DFT results

| compound | symmetry | system | method | remark | surface energy [J/m2] |
|---|---|---|---|---|---|
| Fe3Al | I4/mmm | (100) surface, 4.0 Å film | PBEsol+SOC | - | 2.5 |
| CoGe2La | Cmcm | (001) surface, 12.6 Å thin film | SOGGA | doubtful: it includes the strain energy of another functional's geometry | 1.4 |
| D0a Cu3Ti | - | (100) surface, 6.4 Å thin film | EAM (force field) | - | 1.6 |
| CN2Nb2Ti | I4/mmm | (110) surface, 4.3 Å thin film | r2SCAN+SOC | doubtful: it includes the strain energy of another functional's geometry | 1.5 |
| ScNb2Si2 | P4/mbm | (100) surface, 17.1 Å film | SevenNet-l3i5 (machine-learned potential) | - | 2.0 |
| ordered ZnSe0.2Te0.8 | I-4m2 | (100) surface, 6.4 Å thin film | LDA | doubtful: it includes the strain energy of another functional's geometry | 0.5 |
| GaRhZn2 | P6_3/mmc | (0001) surface, 15.8 Å thin film | r2SCAN | - | 1.1 |
| Mg3MnO4 | I4/mmm | (100) surface, 8.5 Å film | r2SCAN+rVV10 | not the ground state; doubtful: it includes the strain energy of another functional's geometry | 1.1 |
| Y2Al3Si2 | C2/m | (001) surface, 12.9 Å film | MACE-MPA-0 (machine-learned potential) | - | 1.3 |
| HgSeTe4Zn4 | Cm | (010) surface, 8.6 Å thin film | r2SCAN | - | 0.3 |
| CoNiSi2 | Pmc21 | (010) surface, 11.5 Å film | MACE-MPA-0 (machine-learned potential) | - | 3.0 |
| CoGeW | P-62m | (10-10) surface, 20.7 Å thin film | PBEsol | - | 2.7 |